When GaInCuO$_{4}$ (space group Imma) is calculated with GGA-PBE, the formation energy is -1.26 eV per atom. We ran PET-OMat-S (machine-learned potential) on CuTiS2 (space group P-3m1) and found that its formation energy is -0.89 eV per atom. We ran GGA-PBEsol on Hg$_{2}$BaP$_{2}$ (space group I4/mmm) and found that its formation energy is -0.41 eV per atom. We ran SevenNet-0 (machine-learned potential) on PbAg$_{2}$SiO$_{4}$ (space group Pmmm) (remark: doubtful: it includes the strain energy of another functional's geometry) and found that its formation energy is -0.83 eV per atom. When Cr$_{4}$GeS$_{8}$ (space group F$\bar{4}$3m) is calculated with GGA-PBE (remark: doubtful: the run may have ended in a false, metastable or unconverged electronic or spin state), the formation energy is -0.63 eV per atom. We ran SevenNet-l3i5 (machine-learned potential) on CaFCl (space group P4/nmm) and found that its formation energy is -3.20 eV per atom. When HfZrN2 (space group P4/mmm) is calculated with GGA-PBEsol, the formation energy is -1.97 eV per atom. We ran LDA on Zr$_{2}$HfO$_{6}$ (space group P$\bar{3}$m1) and found that its formation energy is -3.90 eV per atom. We ran GGA-PBE on SnTiBa$_{2}$O$_{6}$ (space group P4/mmm) and found that its formation energy is -2.63 eV per atom. We ran r²SCAN on BiGeSbTe4 (space group I-4m2) (remark: doubtful: it includes the strain energy of another functional's geometry) and found that its formation energy is -0.01 eV per atom. When CaMg4Zr (space group P-6m2) is calculated with GGA-PBEsol (remark: doubtful: it includes the strain energy of another functional's geometry), the formation energy is 0.08 eV per atom. When Zn$_{2}$PbSeTe$_{2}$ (space group Cm) is calculated with r2SCAN+rVV10 (remark: doubtful: it includes the strain energy of another functional's geometry), the formation energy is -0.45 eV per atom.